Computed values

Q: What does DD-PBE0 on HSE06 geometries give for the Co_{Ti} defect in rutile titania (charge +1, spin 1, about C1 symmetry, nucleus: O with 3 Ti at 1.94 to 1.98 Å, 2.83 Å from the atom with the most spin) (remark: this charge is never the stable one)?
A: The isotropic ¹⁷O hyperfine coupling a is -1.48 MHz, the axial ¹⁷O hyperfine coupling b (A∥ = a + 2b) is -1.57 MHz, the quadrupole coupling eQVzz/h of ¹⁷O is 1.53 MHz and the net spin on the atom (in its Voronoi cell) is 0.017 electrons.

Task: estimate the r²SCAN ΔSCF result for an In atom (with a share of the trapped electrons; neighbours O at 2.23, 2.25, 2.25, 2.27 and 2.35 Å; nearest metal Zn at 2.96 Å; 1.68 Å from the defect) at an O vacancy (charge 0; the missing O was bonded to 2 In and 1 Zn; nearest metals In at 1.7 Å, In at 1.9 Å, Zn at 2.0 Å, Zn at 2.9 Å and Ga at 3.6 Å) in a-InGaZnO (In:Ga:Zn = 2:1:2) (remark: not checked against measurements; a learned potential made the glass).
Answer: core-level In 3d binding-energy shift (relative to its element's mean in the defect-free film) -0.50 eV

Task: estimate the RPBE ΔSCF on r²SCAN+rVV10 geometries result for an N atom (in C6H18N3Ti; bonded to 2 C and Ti; one of 2 alike) of the adsorbed product of the step Ti(NMe2)4 → Ti(NMe2)3* + NMe2* on adsorbate-free Cu (100) facet (areal coverage of 0.99 per square nanometer) (remark: not checked against measurements; the product may have lower forms).
Answer: core-level N 1s binding-energy shift (relative to N bonded to 2 C and Ti in gaseous Ti(NMe2)4, after adding the adsorbate-free surface's work function) -0.27 eV

Q: What does r²SCAN give for fluorine incorporated in place of oxygen in a low-density amorphous InGaZnO4 network (mass density 4.75 g/cm³) (site-averaged) (remark: a learned potential made the glass; not checked against measurements)?
A: The Fermi level, counted upwards from the conduction band minimum, at which the ion takes two electrons and parts into a neutral O vacancy and a distant ion (charge +1) is 0.45 eV.

Q: What does RPBE ΔSCF on r²SCAN+rVV10 geometries give for a C atom (bonded to 3 H and C; one of 3 alike) of intact adsorbed tBuOH on adsorbate-free Mo (110) facet (areal coverage of 0.89 per square nanometer) (remark: not checked against measurements)?
A: The core-level C 1s binding-energy shift (relative to C bonded to 3 H and C in gaseous tBuOH, after adding the adsorbate-free surface's work function) is -1.07 eV.

Task: estimate the HSE06 on r²SCAN geometries result for a Ga atom (bonded to 4 O at 1.84 to 1.87 Å) (the higher in coupling of 2 such) in a-Ga2O3 (quenched structure 5, no defects) (remark: such values missed their lab check; a learned potential made the glass).
Answer: quadrupole coupling C_Q of ⁷¹Ga 15.5 MHz

Q: What does RPBE on r²SCAN geometries give for an excess Y atom in non-crystalline Ir45Ta55 (initial guess: largest voids, structure relaxed, mean across sites) (remark: the same calculation in r2SCAN missed its lab check; a learned potential made the glass; single hops understate the barrier to diffusion)?
A: The barrier of the easiest single hop is 2.92 eV.

Task: estimate the r²SCAN result for an O atom (bonded to 2 Ga and 1 Zn; 3.86 Å from the defect) at interstitial H (charge -1; as H on metal; nearest metals Zn at 1.7 Å, Zn at 1.8 Å, Ga at 3.1 Å, Zn at 3.1 Å and Ga at 3.2 Å) in a-InGaZnO (In:Ga:Zn = 3:2:1) (remark: such values missed their lab check; a learned potential made the glass; usually not the lowest form at this charge).
Answer: quadrupole coupling C_Q of ¹⁷O 5.03 MHz and field-gradient asymmetry η 0.55

Task: estimate the r²SCAN + one-dimensional multiphonon theory with HSE06 coupling result for Vac_{O}–Ga_{Hf} in ordered Hf0.5Zr0.5O2 [No. 7] (on the O sublattice with 2 Hf and 1 Zr neighbours, average bond length 2.11 Å, total magnetization 0 μB for q = -1 and 1 μB for q = -2) (remark: such values missed their lab check badly, and real capture can be far faster).
Answer: direct multiphonon capture cross-section at 300 K (electron capture at charge -1) 3.3e-18 cm²

Task: estimate the RPBE ΔSCF on r²SCAN+rVV10 geometries result for a surface Ru atom (bonded to 6 Al and 4 Ru, and to Ru of the adsorbate; 0.1 Å above the adsorbate-free surface's top heavy atom; Ru-Al 2.53 to 2.63 Å, Ru-Ru 2.98 to 3.10 Å, Ru-adsorbate Ru 3.02 Å) beside intact adsorbed (benzene)(1,3-cyclohexadiene)ruthenium on clean RuAl(110) (areal coverage of 1.00 per square nanometer) (remark: its lab check passed, but had no case like this; partly dissociated, with a bond stretched by over 18%; at best metastable, as a reacted form is lower).
Answer: core-level Ru 3d5/2 binding-energy shift (relative to the substrate's own line) -0.03 eV

Q: What does RPBE//rev-vdW-DF2 give for the reaction Cu(P(CH3)3)(acac)* → Cu(CH3C(O)CHC(CH2)O)(P(CH3)3)* + H* on Al-terminated θ-CuAl2(001) precovered with 1.6 acac per nm² (1.83 nm² cell, acac: acetylacetonate) (remark: the surface itself rearranges; an adsorbed state may be short-lived; it may split as it lands)?
A: The activation barrier from the adsorbed reactant is 1.71 eV.

Q: What does r²SCAN + one-dimensional multiphonon theory with HSE06 coupling give for Vac_{N}–Vac_{Al} in 2H-aluminium nitride (M_tot = 1 μ_B at q = -1, M_tot = 0 μ_B at q = -2) (remark: the carrier changes its orbital on the way; such values missed their lab check badly, and real capture can be far faster)?
A: The direct multiphonon capture cross-section at 300 K (electron capture at charge -1) is 1.8e-22 cm².

Q: What does r²SCAN+rVV10 with HSE06 band edges give for the Cl_{S} defect in stibnite antimony(III) sulfide [No. 62] (Wyckoff position 4c, 3-fold coordinated by Sb, mean distance 2.75 Å, elemental reservoirs) (remark: not checked against measurements)?
A: The formation energy with Fermi level in mid gap is -0.94 eV and the most stable charge with Fermi level in mid gap is 1 e.

Q: What does PW6B95-D3(BJ)//ωB97X-D3(BJ) give for the gas-phase ligand exchange TaH3Cp2 + Al(CH3)3 → TaH3(CH3)Cp + Al(CH3)2Cp (remark: not checked against measurements; the saddle lies below the separated products)?
A: The activation enthalpy at 298 K (from separated reactants, singlet path) is 135.7 kJ/mol.

Q: What does r²SCAN give for Br trapped at a vacancy of Si in NiSi [Pnma] (Br next to 6 Ni and 2 Si)?
A: The Bader charge of Br is -0.37 e and the Bader volume of Br is 16.9 Å³.

Task: estimate the r²SCAN result for the Ir_{N} defect in vanadium mononitride [No. 187].
Answer: Bader charge of Ir -0.84 e, magnetic moment of Ir 0 μB, relaxation volume 16.9 Å³, shortest Ir-V distance 2.19 Å and shortest Ir-N distance 2.25 Å